DFT results

cleavage of the bond between Al and one N(CH3)2 ligand in Al(N(CH3)2)2(Me-amd)* yielding Al(N(CH3)2)(Me-amd)* and N(CH3)2* on the Al/Ru termination of RuAl(110), Me-amd: N,N'-dimethylacetamidinate | harmonic transition-state theory on RPBE//rev-vdW-DF2 (remark: the reactant is unbound in this method, so this means little) | log10 k_fwd (s⁻¹) at 200 °C 7.2 | log10 k_fwd (s⁻¹) at 300 °C 8.1 | log10 k_fwd (s⁻¹) at 400 °C 8.8
bare bixbyite Y2O3(111) surface, ligand transfer O* + NbCl5 → O-NbCl4* + Cl*, which hands Cl to a top Y atom (originally bonded to 5 O), 1.94 nm² cell | transition-state theory on RPBE//r2SCAN+rVV10 (remark: not checked against measurements; a higher saddle may lie on the way; the ligand ends on another atom) | log10 of the unimolecular rate constant in s⁻¹ at 150 °C, adsorbed state to transition state -4.7 | log10 of the unimolecular rate constant in s⁻¹ at 250 °C, adsorbed state to transition state -1.3 | log10 of the unimolecular rate constant in s⁻¹ at 350 °C, adsorbed state to transition state 0.9
interstitial F in amorphous In-Ga-Zn oxide (In:Ga:Zn = 10:1:1), mean over sites | HSE06 + transition-state theory with r2SCAN prefactors (remark: a learned potential made the glass; not checked against measurements; a lower hop is often missed; one hop doesn't show how mobile it is) | log10 of the F hopping rate in s⁻¹ over the lowest barrier, charge state -1, at 100 °C -2.7 | log10 of the F hopping rate in s⁻¹ over the lowest barrier, charge state -1, at 250 °C 1.8 | log10 of the F hopping rate in s⁻¹ over the lowest barrier, charge state -1, at 400 °C 4.3
amorphous Al2O3 on amorphous In3GaZn2O8, O atom (bonded to 1 Zn at 1.94 Å, 1 Ga at 1.99 Å and 1 In at 2.19 Å; 3.1 Å from the defect's centre; 2.7 Å into the amorphous In3GaZn2O8 from the interface) at an O vacancy with added N (charge -1; 0.1 Å into the amorphous In3GaZn2O8 from the interface) in a stack | PBEsol ΔSCF on HSE06 geometries (remark: atoms' shifts narrowly missed their lab check; one small model of the interface) | O 1s XPS peak shift toward higher binding energy from the average position inside the amorphous In3GaZn2O8 before the defect is introduced -0.22 eV | initial-state component of the O 1s binding-energy shift, referenced to the average peak position inside the pristine a-In3GaZn2O8 -0.15 eV | screening contribution to the O 1s binding-energy shift with respect to the average inside the a-In3GaZn2O8 without the defect -0.07 eV
corundum (aluminum(III) oxide), complex of silicon at the aluminum position and carbon at the oxygen position, in its lowest form at each charge | HSE06 (remark: the supercell may bias an open shell's anisotropy; not checked against measurements) | CTL (+1/0) referenced to the valence band edge, cell volume changed hydrostatically by -1.5% 3.097 eV | CTL (+1/0) referenced to the valence band edge, cell volume changed hydrostatically by +1.5% 3.085 eV | (+1/0) charge transition level above the VBM at -2% biaxial strain in the (001) plane 3.116 eV | (+1/0) charge transition level above the VBM at +2% biaxial strain in the (001) plane 2.873 eV | (+1/0) charge transition level above the VBM at -1% strain under uniaxial stress along [100], most favorable defect orientation 3.106 eV | (+1/0) charge transition level above the VBM at +1% strain under uniaxial stress along [100], most favorable defect orientation 3.061 eV
SiO2/4H-SiC(1-100) interface, Si atom (bonded to 4 C at 1.88 to 1.91 Å; 3.7 Å from the defect's centre; 1.9 Å into the 4H-SiC from the interface) at interstitial H (charge -1; 5.5 Å into the 4H-SiC from the interface) in a stack | HSE06 (remark: one small model of the interface) | ground-state intrinsic atomic orbital (IAO) charge on the silicon atom 1.06 e
one iridium atom incorporated on the nickel sublattice of NiSi at 1.6 Å below the Ni/Si-terminated (010) face, axes b < a < c | RPBE on rescaled rev-vdW-DF2 geometries (remark: the same calculation in rev-vdW-DF2 missed its lab check on pure metals) | substitution energy ΔE_sub (Ir source: solid Ir, Ni sink: bulk ferromagnetic Ni) -0.43 eV | segregation energy ΔE_seg referenced to a like site 5.0 Å beneath the surface (negative values favour this site) -0.02 eV
amorphous InGaZnO_x (In/Ga/Zn molar ratio 2/1/3), O atom (neighbours Zn at 2.00 Å (which has 4 O), Zn at 2.02 Å (4 O), Zn at 2.07 Å (4 O), In at 2.12 Å (4 O); 2.32 Å from the defect) at an O vacancy (charge +2; the missing O was bonded to 2 In and 1 Zn; nearest metals Zn at 2.1 Å, In at 2.4 Å, In at 2.8 Å, Zn at 3.1 Å and Zn at 3.1 Å) | r2SCAN with a full core hole (remark: such values missed their lab check; a learned potential made the glass; includes a lasting rearrangement of the glass) | O K-edge onset energy relative to that of the same atom in the defect-free cell 0.27 eV | O K-edge XAS centroid shift vs. the same atom in the defect-free structure -0.32 eV
MgO (magnesium monoxide) (Fm-3m, cubic), complex of an oxygen-site vacancy and scandium at the magnesium position, charge 0, spin 1/2, about C2v symmetry | DD-PBE0 on HSE06 geometries | summed spin population Σρ(Mg) 0.17 electrons | summed spin population Σρ(O) 0.15 electrons | summed spin population Σρ(Sc) 0.68 electrons
amorphous HfO2 on amorphous In2O3, O atom (bonded to 1 N at 1.21 Å and 1 Hf at 2.20 Å with an angle of 124°; bonded to the added N; 0.6 Å into the amorphous In2O3 from the interface) at an O vacancy with added N (charge +5; 0.4 Å into the amorphous In2O3 from the interface) in a stack | HSE06 (remark: one small model of the interface; includes a wider rearrangement of the stack; an unsure alignment; atoms move off their sites; the passivant doesn't stay bonded at the defect; a lower structure may be missing) | ground-state intrinsic atomic orbital (IAO) charge on the oxygen atom -0.27 e
anatase titanium(IV) oxide (I4_1/amd, tetragonal), complex of nitrogen at the oxygen position and fluorine at the oxygen position, charge 0, Cs symmetry, atom: the defect's F, with 3 Ti, 1 O and 1 N as neighbours | r²SCAN | largest principal self-force constant with all other atoms frozen 15.5 eV/Å² | second-largest eigenvalue of the single-atom Hessian (all other atoms frozen) 5.05 eV/Å² | on-site force constant along the softest direction (all other atoms fixed) 2.65 eV/Å²
Ge-H scission in the germanium cluster model Ge(GeH3)3-H by H2O, assisted by H3PO4, in water, 3 further explicit waters, etchant at 1 mol/L, direct path with no adduct | ωB97M-V/SMD//B3LYP-D4 (remark: this method missed its lab check) | E_elec(RC) rel. to isolated reactants -31.9 kJ/mol | E_rel(TS) vs. separated reactants, Ge-O forming, Ge-H breaking, 3 H transferred 101.1 kJ/mol | electronic energy change from the isolated reactants to the product complex -10.8 kJ/mol